compound	space group	system	method	result
Y2NiZnSi2	No. 25	-	HSEsol	lowest optical phonon frequency at Γ (imaginary shown as negative) 109.8 cm^-1
Zr2Ag3Ge	No. 25	cell parameters taken from Zr2Zn3Ge	PBEsol	mean density of states in a window of roughly ±0.2 eV centred on EF 0.591 states/eV per atom
BaCu2TiO3Se	P1	-	HSE06	theoretical band gap Eg 3.15 eV
NaRhS2	No. 164	uniaxial ε_[11-20] = +2%, ε⊥ = 0	r2SCAN	mean nearest-neighbour distance 2.523 angstrom; minimum distance from S to its nearest neighbors 2.404 angstrom; d_max from S to its first coordination shell 2.417 angstrom
Cu3BS4	No. 121	-	r2SCAN	phonon-limited in-plane resistivity ρab at 300 K 34.71 μΩ cm; c-axis electron-phonon resistivity at 300 K 26.28 μΩ cm; dimensionless electron–phonon coupling λel-ph 0.269; electron mean free path (EMFP) at 300 K 7.683 nm
W2Co6Al3Cu	No. 107	-	EAM (force field)	polycrystalline shear modulus in the Voigt-Reuss-Hill approximation 39.69 GPa; VRH Young's modulus 106.1 GPa; highest Gamma-point phonon wavenumber of the calculated cell 310.0 cm^-1; ν_VRH 0.337; aggregate compressional wave velocity VP 4.256 km s⁻¹; shear sound speed (polycrystalline) 2.111 km s⁻¹
In3Al2As3P2	No. 8	-	PBEsol+D3(BJ)	theoretical band gap Eg 0.76 eV
Hg8S6TeSe	Pm	-	Stillinger-Weber (force field)	V/N 26.4 Å³ per atom